First-principles data

[transition-state theory with Eckart tunneling on r²SCAN-D4//ωB97X-D3(BJ)] the gas-phase protolysis HfF4 + HCOOH → Hf(HCOO)F3 + HF (remark: the same calculation in ωB97M-V missed its lab check on rates; overstated, as the saddle lies below the reactants): log10 k_HPL at 100 °C (k in cm³/molecule/s) = -12.0, log10 k_HPL at 200 °C (k in cm³/molecule/s) = -12.2, log10 k_HPL at 300 °C (k in cm³/molecule/s) = -12.4, log10 k_HPL at 400 °C (k in cm³/molecule/s) = -12.6